First-principles data

1. clean distorted cubic-phase TaN(100), tetrakis(dimethylamido)hafnium adsorbed, supercell area 1.54 nm², p_gas = 10 Pa: transition-state theory on r²SCAN+rVV10 (remark: not checked against measurements; a structure isn't fully relaxed; includes a rearrangement of the surface; the ideal slab's distortion is peculiar to this cell) common logarithm of the fraction of sites occupied by the intact molecule at equilibrium at 250 °C, disregarding reactions 0.0
2. amorphous SiO2 with 4.1 OH per nm², H2 adsorbed on a full inhibitor layer of (dimethylamino)dimethyl(octyl)silane (bound by SiMe2(nOct)(NMe2) + H* → SiC10H23* + C2H7N; 2.8 per nm²), 1.45 nm² cell: r²SCAN+rVV10 (remark: this method missed its lab check on layers' densities and losses; one patch of a glass that a learned potential made; the reference surface relaxed to a lower form; the slab has a lower form) molecular adsorption energy (negative if bound) -0.05 eV
3. amorphous MoO3 with 4.1 OH per nm² (a model of molybdenum's native oxide), reaction Ru(EtCp)2 → C14H17Ru* + H* (by C-H scission; Ru(EtCp)2 = bis(ethylcyclopentadienyl)ruthenium) at a full inhibitor layer of bis(dimethylamino)dimethylsilane (bound by SiMe2(NMe2)2 + H* → SiC4H12N* + C2H7N; 2.0 per nm²), less one molecule per cell,, 1.46 nm² cell: r²SCAN+rVV10 (remark: not checked against measurements; one patch of a glass that a learned potential made) ΔE_rxn (separated reactants → adsorbed products) -0.70 eV
4. bare platinum(111), reaction C4H7O* → C3H7* + CO* at a full inhibitor layer of butanal (bound by butanal → C4H7O* + ½ H2; 5.4 per nm²), simulation cell cross-section 1.67 nm²: transition-state theory on optB88-vdW//r²SCAN+rVV10 (remark: r2SCAN+rVV10 missed its lab check on layers' densities and losses; other bonds change too; the loss may only thin the layer; the product can fall back, so it assumes a further step that takes 1 s; the products may lie far above their lowest places; the reference surface relaxed to a lower form; with estimated vibrations) log10(r_net / s⁻¹) per site at 150 °C, competing reactions neglected -6.6, log10(r_net / s⁻¹) per site at 250 °C, competing reactions neglected -2.7, log10(r_net / s⁻¹) per site at 350 °C, competing reactions neglected -0.6, log10(r_net / s⁻¹) per site at 450 °C, competing reactions neglected -0.4
5. bare tungsten(110), trichloro(cyclopentadienyl)hafnium adsorbed on a full inhibitor layer of butanethiol (bound by BuSH → C4H9S* + ½ H2; 6.1 per nm²), less one molecule per cell,, supercell area 1.48 nm², p_gas = 10 Pa: transition-state theory on r²SCAN+rVV10 (remark: not checked against measurements; the reference layer relaxed to a lower form; with estimated vibrations) common logarithm of the fraction of sites occupied by the intact molecule at equilibrium at 250 °C, disregarding reactions -9.5
6. β-Si3N4(0001) (surface coverage per nm²: 6.0 Cl, 6.0 NH), reaction N-H* + RuO4 → N-RuO3(OH)*, supercell area 1.50 nm², p_gas = 10 Pa: transition-state theory on optB88-vdW//r²SCAN+rVV10 (remark: r2SCAN+rVV10 missed its lab check on sticking probabilities; with estimated vibrations) log10 of the rate constant from the adsorbed state in s⁻¹ at 250 °C -17.1
7. 4H-SiC(0001), with one H on each top Si atom, reaction Mo(PhEt)2 → Mo(PhEt)* + PhEt (Mo(PhEt)2 = bis(ethylbenzene)molybdenum), 0.98 nm² cell, gas at 10 Pa: transition-state theory on rev-vdW-DF2//r²SCAN+rVV10 (remark: this method missed its lab check on sticking probabilities; a lower path may exist; a structure isn't fully relaxed; on the hexagonally stacked one of this polytype's two terraces) log10 of the reactive uptake coefficient at 250 °C -20.0
8. bare Co(0001), reaction Ru(EtCp)2 → Ru(EtCp)* + EtCp* (Ru(EtCp)2 = bis(ethylcyclopentadienyl)ruthenium) at a full inhibitor layer of acetic acid (bound by AcOH → C2H3O2* + ½ H2; 6.8 per nm²), less one molecule per cell,, 1.47 nm² cell, gas at 10 Pa: transition-state theory on r²SCAN+rVV10 (remark: not checked against measurements; from a constrained structure, not a true saddle; the inhibitors move aside, over an unknown barrier; with estimated vibrations) log10 of the rate constant from the adsorbed state in s⁻¹ at 250 °C -29.1
9. Ru(cymene)(chd)-dosed a-HfO2, 6.7 OH/nm², i.e. O-H* + Ru(cymene)(chd) → O-Ru(cymene)(chd·H)*, reaction Ru(cymene)(chd·H)* + H2 → RuH(cymene)(chd·H)* + H* (with that H on an atom that held the fragment), supercell area 1.19 nm², p_gas = 10 Pa: transition-state theory on optB88-vdW//r²SCAN+rVV10 (remark: not checked against measurements; a lower path may exist; one patch of a glass that a learned potential made; with estimated vibrations) log10 of the rate constant from the adsorbed state in s⁻¹ at 250 °C -2.1
10. bare ruthenium(10-10), reaction HfCl4 → HfCl3* + Cl* at a full inhibitor layer of aniline (bound by aniline → C6H6N* + ½ H2; 3.3 per nm²), less one molecule per cell,, supercell area 0.92 nm², p_gas = 10 Pa: transition-state theory on optB88-vdW//r²SCAN+rVV10 (remark: not checked against measurements; its electronic state is in doubt; r2SCAN+rVV10's magnetism here may be an artefact; the product can fall back, so it assumes a further step that takes 1 s; with estimated vibrations) log10(r_net / s⁻¹) per site at 150 °C, competing reactions neglected 4.1, log10(r_net / s⁻¹) per site at 250 °C, competing reactions neglected 4.1, log10(r_net / s⁻¹) per site at 350 °C, competing reactions neglected 3.0
11. amorphous WO3 with 4.1 OH/nm² (model of the native oxide on W), reaction O-H* + MoO2Cl2 → O-MoO2Cl* + HCl at a full inhibitor layer of butylphosphonic acid (bound by BuPO3H2 + OH* → PC4H10O3* + H2O; 1.4 per nm²), less one molecule per cell,, simulation cell cross-section 1.46 nm²: HSE06-D3(BJ)//r²SCAN+rVV10 (remark: not checked against measurements; one patch of a glass that a learned potential made) ΔE_rxn (separated reactants → adsorbed products) -0.44 eV, overall energy change of reaction from isolated reactants to isolated products -0.28 eV
12. Cu2O(100) with 5.6 bridging OH per nm² (a model of copper's native oxide), carrying the product of O-H* + Mo(NtBu)2(NMe2)2 → O-Mo(NtBu)2(NMe2)* + HNMe2, H2 adsorbed, simulation cell cross-section 1.43 nm²: r²SCAN+rVV10 Δμ per cell on adsorption (positive for positive end outward) 0.02 e Å, ZPVE contribution to the adsorption energy 0.06 eV, harmonic adsorption entropy at 250 °C and 1 bar -80 J/(mol K)
13. bare TiN(100), MoCl5 adsorbed on a full inhibitor layer of trichloro(propyl)silane (bound by Si(nPr)Cl3 → SiC3H7Cl2* + Cl*; 1.7 per nm²), 1.78 nm² cell: optB88-vdW//r²SCAN+rVV10 (remark: not checked against measurements) molecular adsorption energy (negative if bound) -3.01 eV
14. hydrogen-passivated Si0.5Ge0.5(100)-(2×1) surface with a single H on every dimer atom, reaction Ge-H* + SiCl4 → Ge-SiCl3* + HCl, simulation cell cross-section 1.22 nm²: rev-vdW-DF2//r²SCAN+rVV10 (remark: r2SCAN+rVV10 missed its lab check on barriers; one random arrangement of the alloy; other bonds change too) activation barrier from the adsorbed state 1.67 eV, energy of the transition state with respect to the separated reactants 1.37 eV
15. bare molybdenum(110), reaction MoF6 → MoF5* + F* at a full inhibitor layer of aniline (bound by aniline → C6H6N* + ½ H2; 2.6 per nm²), supercell area 1.54 nm², p_gas = 10 Pa: transition-state theory on optB88-vdW//r²SCAN+rVV10 (remark: not checked against measurements; each molecule is taken to wait as the bound ion; the adsorbed precursor is ionized, so this holds only at about one per cell; the inhibitors move aside, over an unknown barrier; the product can fall back, so it assumes a further step that takes 1 s; with estimated vibrations) log10(r_net / s⁻¹) per site at 250 °C, competing reactions neglected -4.5, log10(r_net / s⁻¹) per site at 400 °C, competing reactions neglected -3.7, log10(r_net / s⁻¹) per site at 550 °C, competing reactions neglected -3.6
16. bare copper(111), HfCl4 adsorbed on a full inhibitor layer of 1,3-diisopropylimidazol-2-ylidene (bound by IiPr → IiPr*; 1.3 per nm²), supercell area 1.48 nm², p_gas = 10 Pa: transition-state theory on r²SCAN+rVV10 (remark: not checked against measurements; it binds more strongly between the inhibitors; rates may be too high at low temperature; with estimated vibrations) common logarithm of the fraction of sites occupied by the intact molecule at equilibrium at 250 °C, disregarding reactions -8.2
17. Mo(cht)(CO)2*-decorated amorphous Ta2O5 (4.7 OH per nm²), made by Mo(cht)(CO)3 → Mo(cht)(CO)2* + CO, reaction Mo(cht)(CO)2* + H2 → Mo(cht)(CO)2(H2) (which leaves the surface), supercell area 1.27 nm², p_gas = 10 Pa: transition-state theory on r²SCAN+rVV10 (remark: not checked against measurements; one patch of a glass that a learned potential made; the slab has a lower form) 250 °C desorption rate constant of the gaseous product, as log10(k/s⁻¹) 8.4, log10 of the reactive uptake coefficient at 250 °C -10.6
18. bare C54-phase TiSi2(001), reaction Hf(NMe2)4 → C8H23HfN4* + H* (by C-H scission; Hf(NMe2)4 = tetrakis(dimethylamido)hafnium) at a full inhibitor layer of butanethiol (bound by BuSH → C4H9S* + H*; 5.1 per nm²), supercell area 1.57 nm², p_gas = 10 Pa: transition-state theory on r²SCAN+rVV10 (remark: not checked against measurements; a higher saddle may lie on the way; a product has no bond to the surface, and might desorb; an unconfirmed saddle; assumes that the H is carried off; the slab has a lower form; with estimated vibrations) log10(r_net / s⁻¹) per site at 150 °C, competing reactions neglected -38.8, log10(r_net / s⁻¹) per site at 250 °C, competing reactions neglected -32.8, log10(r_net / s⁻¹) per site at 350 °C, competing reactions neglected -28.7
19. Si(100)-(2×1), with one H on each dimer atom, carrying the product of Si-H* + Ru(EtCp)(dmpd) → Si-Ru(EtCp)* + Hdmpd, reaction Ru(EtCp)* + H2 → RuH* + EtCpH, 1.18 nm² cell: rev-vdW-DF2//r²SCAN+rVV10 (remark: not checked against measurements; other bonds change too; the reference surface relaxed to a lower form) ΔE_rxn (separated reactants → adsorbed products) -1.04 eV, overall energy change of reaction from isolated reactants to isolated products 1.36 eV, energy of desorption of the volatile product 2.40 eV
20. amorphous Al2O3 surface with an OH density of 7.2 nm⁻², reaction O-H* + MoO2(acac)2 → O-MoO2(acac)* + Hacac (MoO2(acac)2 = bis(acetylacetonato)dioxomolybdenum) at a full inhibitor layer of bis(dimethylamino)dimethylsilane (bound by SiMe2(NMe2)2 + H* → SiC4H12N* + C2H7N; 1.8 per nm²), simulation cell cross-section 1.11 nm²: HSE06-D3(BJ)//r²SCAN+rVV10 (remark: not checked against measurements; a higher saddle may lie on the way; an unconfirmed saddle; crowded by its periodic images; one patch of a glass that a learned potential made; the slab has a lower form) activation barrier from the adsorbed state 0.87 eV
21. pristine (100) surface of TiC, reaction HfCp(NMe2)3 → C11H22HfN3* + H* (by C-H scission; HfCp(NMe2)3 = (cyclopentadienyl)tris(dimethylamido)hafnium), supercell area 1.21 nm², p_gas = 10 Pa: transition-state theory on r²SCAN+rVV10 (remark: this method missed its lab check on sticking probabilities; the product can fall back, so it assumes a further step that takes 1 s; with estimated vibrations) log10(r_net / s⁻¹) per site at 150 °C, competing reactions neglected -7.2, log10(r_net / s⁻¹) per site at 250 °C, competing reactions neglected -9.6, log10(r_net / s⁻¹) per site at 350 °C, competing reactions neglected -11.2, log10(r_net / s⁻¹) per site at 450 °C, competing reactions neglected -12.4
22. disordered RuO2 layer on Ru(0001), with 3.8 OH per nm² (a model of ruthenium's native oxide), H2 adsorbed on a full inhibitor layer of bis(dimethylamino)dimethylsilane (bound by SiMe2(NMe2)2 + H* → SiC4H12N* + C2H7N; 1.9 per nm²), 1.57 nm² cell: optB88-vdW//r²SCAN+rVV10 (remark: r2SCAN+rVV10 missed its lab check on layers' densities and losses; its electronic state is in doubt; one patch of a glass that a learned potential made; the reference surface relaxed to a lower form) molecular adsorption energy (negative if bound) -0.09 eV